Simulation summary

| Compound | Space group | Case | Functional | Remark | Result |
|---|---|---|---|---|---|
| 4-atom W nucleus on F-covered α-Al2O3(0001) with an areal density of 15.3 bridging F atoms per nm² | - | most stable three-dimensional or standing geometry | r²SCAN+rVV10 | - | shortest intracluster W–W distance 2.31 Å; d_min(F_surf) 2.49 Å; total Bader charge of the cluster 0.10 e; cluster-projected net spin moment, Hirshfeld scheme 0.0 Bohr magnetons; E_adh, frozen free-cluster reference (positive = bound) 0.64 eV |
| amorphous Ta2O5 with 4.7 OH/nm² | - | reaction Ru(tmm)(CO)3 → Ru(tmm)(CO)2* + CO (Ru(tmm)(CO)3 = tricarbonyl(trimethylenemethane)ruthenium) at a full inhibitor layer of trimethoxy(propyl)silane (bound by Si(nPr)(OMe)3 + H* → SiC5H13O2* + CH4O; 1.6 per nm²), less one molecule per cell,, 1.27 nm² surface unit cell | rev-vdW-DF2//r²SCAN+rVV10 | not checked against measurements; an unconfirmed saddle; one patch of a glass that a learned potential made; the slab has a lower form | saddle-point energy relative to the isolated reactants 1.03 eV; activation barrier relative to the adsorbed state 1.61 eV; transition-state destabilization by the inhibitor (positive if raised), inhibited minus uninhibited surface at their respective best sites 0.14 eV |
| InGaZnO4 | P2/m | Zn on the In site (ZnIn), Ga and Zn ordered in rows, charge 0, spin 1/2, on the In site with 6 O at a mean 2.19 Å, about C2h symmetry | DD-PBE0 on HSE06 geometries | - | summed spin population Σρ(Ga) 0.00 electrons; summed spin population Σρ(In) -0.01 electrons; summed spin population Σρ(O) 0.90 electrons; summed spin population Σρ(Zn) 0.12 electrons |
| saddle point for the gas-phase Ir(CH2CHCH2)(CO)3 + N2H4 → Ir(NH2NH)(CO)3 + CH3CHCH2 protonolysis reaction | - | on the S = 0 spin surface | ωB97X-D3(BJ) | - | interatomic distance R(H-C) of the incipient bond 1.35 Å; Mayer bond order between the bond-forming H and C atoms 0.59 |
| α-quartz SiO2(0001) with a geminal silanol density of 9.7 nm⁻² | - | C atom (in C12H33HfN4; bonded to 3 H and C; C-C 1.51 Å) of reacted Hf(NEtMe)4 (turned into C12H33HfN4 (with H from the slab, on O)), surface concentration Γ = 0.70 nm⁻² | r²SCAN+rVV10 | other products may be lower | r(C-H) 1.09 Å; z coordinate relative to the highest non-hydrogen atom of the slab without adsorbate 3.5 Å |
| clean (-111)-oriented monoclinic ZrO2 surface | - | surface O atom (bonded to 2 Zr, and to Mo of the adsorbate; 0.2 Å above the adsorbate-free surface's top heavy atom) beside intact adsorbed MoO2Cl2, surface concentration Γ = 0.75 nm⁻² | PBEsol ΔSCF on r²SCAN+rVV10 geometries | its lab check passed, but had no case like this; at best metastable, as a reacted form is lower | oxygen 1s ionisation energy referred to the adsorbate-free surface's vacuum level after calibration against a single measured line 535.67 eV; O 1s relative binding energy (substrate line set to zero) 0.33 eV |
| single-atom I adsorbate on the mixed N+Ti termination of TiN(100) | - | - | detailed balance with unit sticking on RPBE//rev-vdW-DF2 | the same calculation in rev-vdW-DF2 missed its lab check on binding energies | log₁₀ of the desorption rate coefficient in s⁻¹ at 200 °C -13.0; log₁₀ of the desorption rate coefficient in s⁻¹ at 300 °C -8.3; log₁₀ of the desorption rate coefficient in s⁻¹ at 400 °C -5.0 |
| gaseous InMe2(CF3) | - | name: dimethyl(trifluoromethyl)indium | ωB97M-V//ωB97X-D3(BJ) | - | C 2p contribution to the hole orbital after ionisation without geometry relaxation 41 %; F 2p contribution to the hole orbital after ionisation without geometry relaxation 26 %; In 5p contribution to the hole orbital after ionisation without geometry relaxation 14 %; C 2s contribution to the hole orbital after ionisation without geometry relaxation 12 %; residual weight of the vertically ionized orbital after projecting out the occupied free-atom shells 4 %; RMS radius of the orbital vacated by vertical ionization 2.0 Å |